compound, space group, theory, S-wave velocity of the polycrystalline material [km/s], elastic Debye temperature θ_D [K]
ordered Ni2Sn0.5Si0.5O4, F-43m, rigid-ion Morse (force field), 3.244, 494.2
ordered Y2As0.5Sb0.5Bi, Cmmm, PET-MAD-S 1.6 (machine-learned potential), 2.275, 243.9
Ti3Os, Immm, GGA-PBEsol, 3.082, 411.8
K2CaIBr3, Cm, SevenNet-l3i5+D3(BJ) (machine-learned potential), 1.633, 167.1